Computed values

r2SCAN run on Hf2S2TeSe, sheet finished: directional harmonic mean hole mass ⟨1/mh*⟩⁻¹ = 0.211 mₑ, mixing enthalpy ΔH_mix with respect to HfSTe and HfSSe in the same 2D structure = 1.777 meV per atom
WC run on Ag2AlGaCl2Br6 (P1) finished: directional harmonic mean hole mass ⟨1/mh*⟩⁻¹ = 2.314 mₑ
PBEsol run on Na3AgAl2B2S8 (C2) finished: directional harmonic mean hole mass ⟨1/mh*⟩⁻¹ = 1.145 mₑ, median optical excitation energy = 6.216 eV
r2SCAN run on Ba6AlIn3O12 (Amm2) finished: directional harmonic mean hole mass ⟨1/mh*⟩⁻¹ = 0.927 mₑ
mBEEF run on InAlTe3 (P2_1/c) finished: directional harmonic mean hole mass ⟨1/mh*⟩⁻¹ = 0.718 mₑ
MS0 run on In3GaSc2P6 (C222) finished: directional harmonic mean hole mass ⟨1/mh*⟩⁻¹ = 0.585 mₑ
LDA run on GaAlS3 (Cmc2_1), sheet, thickness of 2 layers finished: directional harmonic mean hole mass ⟨1/mh*⟩⁻¹ = 1.746 mₑ
HSEsol run on In2S3 (indium(III) sulfide) (Cmc2_1), sheet, thickness of 2 layers (remark: doubtful) finished: directional harmonic mean hole mass ⟨1/mh*⟩⁻¹ = 1.772 mₑ
AK13 run on CaMgSn2P4O16 (C2/m) (remark: doubtful) finished: directional harmonic mean hole mass ⟨1/mh*⟩⁻¹ = 2.514 mₑ
PBEsol run on LaAuPH (P3m1) (remark: doubtful: the gap is so narrow that the bands may be inverted) finished: directional harmonic mean hole mass ⟨1/mh*⟩⁻¹ = 0.112 mₑ
TASK run on SrThCl6 (R-3) (remark: doubtful) finished: directional harmonic mean hole mass ⟨1/mh*⟩⁻¹ = 4.317 mₑ
rVV10 run on AsNbO4 (P-1), sheet, thickness of 2 layers finished: directional harmonic mean hole mass ⟨1/mh*⟩⁻¹ = 2.554 mₑ
WC run on SiGeC2 (Pmn2_1) finished: directional harmonic mean hole mass ⟨1/mh*⟩⁻¹ = 0.595 mₑ
r2SCAN run on ZnSiO3 (zinc metasilicate) (Amm2) (remark: doubtful) finished: directional harmonic mean hole mass ⟨1/mh*⟩⁻¹ = 1.867 mₑ
mTASK run on GaAl2BN4 (I-4) finished: directional harmonic mean hole mass ⟨1/mh*⟩⁻¹ = 0.623 mₑ
r2SCAN run on TlAgMnSnBr6 (R3) finished: directional harmonic mean hole mass ⟨1/mh*⟩⁻¹ = 0.783 mₑ, max. atomic spin moment ms = 4.499 μB